DFT results

| formula | space group | case | method | remark | result |
|---|---|---|---|---|---|
| Co2LaSiP | I4mm, tetragonal | - | r2SCAN | - | C13 81.33 GPa; C33 117.3 GPa; C44 104.8 GPa; maximum local spin moment 0.850 Bohr magnetons; Hill-averaged Poisson ratio 0.216; aggregate compressional wave velocity VP 5.698 km/s |
| Ag3Pt | Pm-3m, cubic | Fe on the Ag site (Fe_Ag), with 16.7% iron | PBEsol+DMFT | - | largest long-lived d-shell local moment in the paramagnetic state 2.898 Bohr magnetons; largest instantaneous d-electron local moment 2.974 Bohr magnetons |
| Al7Cu5Zr | C2, monoclinic | neutral Al on the Cu site (Al_Cu) (next to 6 Al and 4 Cu), simulation box of 26 atoms | r2SCAN | - | average outward movement of the atoms coordinating the defect site 0.052 Å; largest atomic shift in the host crystal 0.196 Å |
| ZnAgMn | P4/nmm, tetragonal | neutral Mn on the Zn site (Mn_Zn), pure-element reservoirs, 24-atom supercell | vdW-DF2 | doubtful: it includes the strain energy of another functional's geometry | energy of formation 1.9 eV |
| Ga3InN2As2 | P3m1, trigonal | neutral In monovacancy (V_In), pure-element reservoirs, 32-atom supercell | HSE06 | doubtful: it includes the strain energy of another functional's geometry | energy of formation -0.7 eV |
| CsO3Cl (11-20) | R3m, rhombohedral | 12.7-Å-thick slab | LDA | - | conduction band minimum below the vacuum level 1.4 eV |
| YAgS2 | P2/m | (100) surface, 19.4 Å film | HISS | - | calculated smallest direct gap 3.500 eV |
| Ga3Ni4Ge | R3, rhombohedral | neutral Ge on the Ni site (Ge_Ni) (next to 6 Ga, 1 Ge and 6 Ni), simulation box of 32 atoms | SOGGA | - | mean density of states in a window of roughly ±0.4 eV centred on EF 0.352 states/eV per atom |
| CoPt2 | Cmcm | (001) surface, 5.7 Å film | optPBE-vdW | - | magnetic moment 0.9 μ_B/atom |
| TaHfS3Se | Pm, monoclinic | sheet, layer count 2 | rVV10 | doubtful | work function Φ 5.3 eV |
| Au2LaCa2 | P4/mbm, tetragonal | - | PBEsol | - | bulk elastic modulus 51 GPa |
| Zn3PtBa (010) | Cmc2_1, orthorhombic | 12.0-Å-thick slab | r2SCAN+D3(BJ)-ATM | - | calculated electronic band gap 0.0 eV |